[HSE06] monoclinic HfO2, substitutional lanthanum impurity at the hafnium site adjacent to an oxygen-site vacancy, charge 0, spin 1/2, on the O site with 3 Hf at a mean 2.08 Å, about C1 symmetry, nucleus: Hf with 7 O at 2.03 to 2.26 Å, 3.52 Å from the atom with the most spin (remark: hardly checked against measurements for such a metal; the orbital term is left out, and may be large; the isotropic part lacks core polarization): Hf-177 isotropic HFCC = 13.9 MHz, ¹⁷⁷Hf anisotropic hyperfine parameter b (A∥ = a + 2b) = 0.62 MHz